Calculated properties

Formula, Case, Theory, Remark, ²⁹Si HFC A_xx (principal value of smallest magnitude) [MHz], Median-magnitude eigenvalue of A(²⁹Si) [MHz], ²⁹Si principal hyperfine coupling constant of largest magnitude [MHz]
Si, "silver on a lattice site, charge -1, spin 1, about C3v symmetry, nucleus: Si with 4 Si at 2.36 Å, 5.94 Å from the atom with the most spin, mean of 6 alike", HSE, the ground state is unsure; the isotropic part lacks core polarization, -10.8, -11.2, -17.5